Computed values

Formula  Symmetry  Case  Method  Remark  Result
cubic CoNiSi(110)  F-43m  d_slab = 3.8 Å  DFT (PBE)  -  WF 4.5 eV
trigonal NbMoS4  P-3m1  S_Mo^×, 36-atom supercell  optB88-vdW  doubtful  density of states N(E) averaged over approximately E_F ± 0.4 eV 0.462 states/eV per atom